Simulation summary

Task: estimate the PBEsol on HSE06 geometries result for the complex formed by N substituting for O and N substituting for O in bixbyite diindium trioxide (Ia-3) (charge +3, spin 1/2, about C1 symmetry, nucleus: In with 4 O at 2.06 to 2.12 Å and 2 N at 2.34 to 2.40 Å, 2.4 Å from the atom with the most spin).
Answer: quadrupolar coupling constant C_Q of ¹¹⁵In 484 MHz and local spin population from Voronoi analysis 0.012 electrons

Q: What does DD-PBE0 on HSE06 geometries give for a Zn vacancy in indium gallium zinc oxide (P2/m) (Ga and Zn ordered in rows, charge -1, spin 1/2, about Cs symmetry, nucleus: In with 6 O at 2.13 to 2.21 Å, 2.2 Å from the atom with the most spin) (remark: this charge is never the stable one)?
A: The quadrupolar coupling constant C_Q of ¹¹⁵In is 147 MHz and the local spin population from Voronoi analysis is -0.006 electrons.